Simulation summary

Task: estimate the r²SCAN+rVV10 result for the band of the symmetric Si-H stretch of SiH3 bonded to Si (2 modes per cell) at the reacting site after the step Si2H6(g) → SiH3* + SiH3* (at an adatom and the nearest rest atom (bare Si and bare Si)) on clean Si(111)-2×2 with adatoms (1.5 nm² per periodic cell) (remark: the product may have lower forms).
Answer: bond length averaged over the stretching bonds 1.486 Å and Cartesian harmonic force constant k coupling the two atoms along their bond 16.6 eV/Å²

Task: estimate the r²SCAN+rVV10 result for the band of the O-H stretch of hydrogen-bonded OH bonded to Si (the 2nd highest in wavenumber of 3 such; one mode per cell) at the reacting site before the step O-H* + O-SiMe2(NMe2)* → (O)2SiMe2* + HNMe2 (earlier: SiMe2(NMe2)2 binds at O-H and loses NMe2 as HNMe2) on amorphous SiO2 with a surface OH density of 4.1 nm⁻² (1.5 nm² per periodic cell) (remark: one small patch, and a learned potential made the glass).
Answer: bond length averaged over the stretching bonds 0.978 Å, Cartesian harmonic force constant k coupling the two atoms along their bond 41.2 eV/Å² and HB length (H...O) 1.68 Å